First-principles data

ordered Mg₀.₂Hg₀.₈S₀.₈Se₀.₂ (#160), +0.8% (0001) biaxial strain
functional: vdW-DF-cx
calculated energy gap: 0.00 eV

Mg₂Si₂P₃Bi (#5)
functional: DD-RSH-CAM
calculated energy gap: 1.41 eV

Na2Ga2SSe3 (R3m)
functional: DFT-LDA
calculated energy gap: 0.00 eV

MoN₂ (molybdenum dinitride) (#194), under an applied pressure of 10 GPa
functional: HSE
calculated energy gap: 1.70 eV